DFT results

CdZn3Se2STe (Cm) by Stillinger-Weber (force field) => average volume per atom 24.6 Å^3/atom
Mo3Co3Al2 (R32), at 8 GPa by PBEsol => average volume per atom 12.7 Å^3/atom
Zn3Al (I4/mmm) by HISS => average volume per atom 15.4 Å^3/atom
AsHgP (R3m, No. 160) by vdW-DF3-opt2 => average volume per atom 25.2 Å^3/atom
Cd2SSeTe2Zn2 (Pm, No. 6) by LDA => average volume per atom 26.5 Å^3/atom
AlAsPSc (Cc, No. 9) by PET-OMat-S (machine-learned potential) => average volume per atom 24.8 Å^3/atom
Cl6GeSr (Fm-3m, No. 225) by r2SCAN => average volume per atom 34.7 Å^3/atom
PdRb2S2 (Immm, No. 71), +1% uniaxial strain along [100] by PBEsol => average volume per atom 25.7 Å^3/atom